DFT results

crystal	symmetry	system	functional	remark	substitution energy E_sub [eV]
InCdSbS	R3m, #160	substitutional silver on the cadmium site, substituted fraction x = 1/7	GAM	doubtful	0.72
AuCs5As2	R-3m, #166	substitutional zinc on the gold site, substituted fraction x = 1/4	DFT-PBEsol	doubtful	0.94